| Crystal | Case | Method | Remark | Result |
|---|---|---|---|---|
| adsorbate-free GaAs(110) | neutral Si atom on Ga's site, A = 1.35 nm² per surface cell | r2SCAN+rVV10 | - | average bond length between Si in the outermost atomic layer and its host neighbors 2.37 Å; average Si–host bond length for Si in the second atomic layer 2.39 Å; bond length averaged over all bonds from a third-atomic-layer Si atom to the host lattice 2.39 Å; mean length of the Si atom's bonds to the host (in the fourth atomic layer) 2.39 Å; mean bond length ⟨d(Si–host)⟩ for Si at a site in the 6th atomic layer 2.40 Å |
| Cl-covered Ge(110) | neutral Si atom on Ge's site, 1.36 nm² cell | r2SCAN+rVV10 | includes the strain of a crowded layer | average bond length between Si in the outermost atomic layer and its host neighbors 2.37 Å; average Si–host bond length for Si in the second atomic layer 2.38 Å; bond length averaged over all bonds from a third-atomic-layer Si atom to the host lattice 2.41 Å; mean length of the Si atom's bonds to the host (in the fourth atomic layer) 2.41 Å; mean bond length ⟨d(Si–host)⟩ for Si at a site in the 6th atomic layer 2.41 Å |
| clean GaN(10-10) with its in-plane lattice constants changed by −3.0% | neutral Si atom on Ga's site, A = 1.24 nm² per surface cell | r2SCAN+rVV10 | the reference has a trapped carrier, so it depends on that one's depth | average bond length between Si in the outermost atomic layer and its host neighbors 1.75 Å; average Si–host bond length for Si in the second atomic layer 1.74 Å; bond length averaged over all bonds from a third-atomic-layer Si atom to the host lattice 1.75 Å; mean length of the Si atom's bonds to the host (in the fourth atomic layer) 1.76 Å |